Simulation summary

Calculations on a film, in (001) orientation, of Au2Cu3 (around 15 angstroms thick, outermost gold swapped out for palladium) with DFT (r2SCAN) yield a density of states within about 0.2 eV of the Fermi level of 0.347 states/eV per atom. With DFT (PBEsol), we obtain for the (110) surface of BaCuAs in I41md (6.2 Å film) an electron affinity of 2.48 eV. Calculations on a film, in (010) orientation, of Cs2Se (slab thickness of about 10 Å) with DFT (PBEsol) yield an electron affinity of 0.99 eV. Calculations on the (110) surface plane of Mn2Sn3O8 in C2/m (d_slab = 10.5 Å) with HSE12s yield a largest spin moment on one atom of 4.410 μB. Calculations on substitutional nickel on the manganese site in Mg3MnO4 in Cmmm (1-in-8 replacement) with r²SCAN+rVV10 yield a substitution energy of 1.36 eV. Calculations on La3In2Ga2 in C2/m with r²SCAN+SOC yield a density of states within about 0.2 eV of the Fermi level of 0.725 states/eV per atom. With DFT (r2SCAN), we obtain for the (100) surface of MoPd2 in Cmcm (8.2 Å film) a work function of 4.98 eV. With TASK, we obtain for Rb2AgCuBr4Cl2 in I4/mmm a calculated widest gap near the Fermi level of 3.279 eV and a calculated gap between filled and empty levels of 0.000 eV. With TM, we obtain for Co2PtAl4 in C2/m a density of states within about 0.4 eV of the Fermi level of 0.433 states/eV per atom. Calculations on the (100) surface plane of Pt4Zn3Ga in I4/mmm (d_slab = 8.0 Å) with hybrid DFT (HSE06) yield a calculated band gap of 0.00 eV. With DFT (r2SCAN), we obtain for the (100) surface of Y5SnSe4 in I4/m (9.2 Å film) a work function of 2.86 eV. With mBEEF, we obtain for Ba3Mg3CuAu2 in P-62m (remark: doubtful: it includes the strain energy of another functional's geometry) a formation energy of -0.42 eV per atom. With DFT (r2SCAN), we obtain for Nb2Co2GaAs in I-42d a hole mass (harmonic mean over directions) of 0.435 m_e. With PBEsol+DMFT, we obtain for substitutional hafnium on the tantalum site in Ti2TaSi6 in C222 (1-in-4 replacement) a largest lasting moment of a d shell in the paramagnet of 0.087 μB and a largest instantaneous moment of a d shell of 1.631 μB. Calculations on substitutional tin on the palladium site (site 2 of 2) in D022 TaPd3 in I4/mmm (1-in-27 replacement) with hybrid DFT (HSE06) yield a substitution energy of 1.20 eV. With hybrid DFT (HSE06), we obtain for the (11-20) surface plane of NaCuBrI in P3m1 (d_slab = 6.5 Å) an electron affinity of 2.39 eV.